The reaction [C6H5FN]* + HfCl4 → Cl* + [C6H5FN]HfCl3 at a full inhibitor layer of FC6H4NH2 (bound by FC6H4NH2 + OH* → C6H5NF* + H2O; 3.3 per nm²), less one molecule per cell, on amorphous HfO2 with 6.7 OH per nm² (1.19 nm² cell) was studied in r2SCAN+rVV10 (remark: not checked against measurements; one patch of a glass that a learned potential made), where its overall reaction energy, separated reactants to separated products equals -0.03 eV.